DFT results

Calculations on IrPSi (Pmn2_1) with DFT (r2SCAN) yield a density of 9.17 g/cm³ and a cohesive energy of 5.69 eV/atom. With r2SCAN+D4, we obtain for Bi2Ge2Po2Te3 (P3m1) a theoretical excess of a free layer's least direct gap over its band gap of 0.15 eV, a depth of a free layer's highest filled level below the vacuum's of 4.88 eV, a step in the vacuum level across a free layer of 0.92 eV, a theoretical excess of a free layer's band gap over the crystal's of 0.25 eV and a net moment of a free layer of 0 μB per nm². Calculations on AlPt (Fm-3m) with DFT (r2SCAN) yield a density of 11.15 g/cm³, a cohesive energy of 5.25 eV/atom and a states at Fermi level of 0.349 per eV per atom. Measurements on AlPt (P213) find a density of 12.8 g/cm³ (X-ray). Calculations on FeNi3O8Zn2 (C2/m) with DFT (r2SCAN) yield a volume of 10.0 Å³/atom. Calculations on InMn2O4 (R3m) with r2SCAN+U yield a magnetic moment of 0.00 μB/atom. Calculations on B18Cl24Lu8O27 (R3) with r2SCAN+rVV10 yield a volume of 17.8 Å³/atom. Calculations on Ba2ClCuO2 (R-3m) with hybrid DFT (HSE06) yield a theoretical least direct gap of 3.89 eV. Calculations on L10 IrTa with DFT-PBE yield a formation energy of -0.60 eV/atom. Calculations on rock-salt strontium monoxide (Fm-3m) with AFQMC on cohesion (with the RPA's size correction) yield a cohesive energy by AFQMC of 5.21 eV per atom and a share of the cohesive energy that comes from correlation of 36 %. Experimentally, it has a cohesive energy of 1002 kJ/mol, or 5.193 eV per atom (atomization energy of the solid, per formula unit). Calculations on Ag2NiF6 (P21/c) with DFT (r2SCAN) yield a spin polarisation of a current along its best direction of 0.0 %, a largest altermagnetic splitting of 0.00 eV, a mean altermagnetic splitting of 0.000 eV and a lead of the best altermagnetic order over the best other of -9.0 meV per magnetic atom. With DFT (r2SCAN), we obtain for BeNi3 (P4/mmm) a formation energy of -0.21 eV/atom. Calculations on Cs2ThCl6 (P-3m1) with hybrid DFT (HSE06) yield a theoretical least direct gap of 6.34 eV. With DFT-PBE, we obtain for Au2In3Mg3 (P4/mmm) a formation energy of -0.33 eV/atom. Calculations on sodium aluminum tetrafluoride (NaAlF4) (Cmcm) with DFT (r2SCAN) yield a formation energy of -3.61 eV/atom. Calculations on ScZrFe4 (F-43m) with DFT (r2SCAN) yield a volume of 14.7 Å³/atom. Calculations on Br4Cs3Rb (Pm-3m) with HSEsol yield a formation energy of -1.92 eV/atom.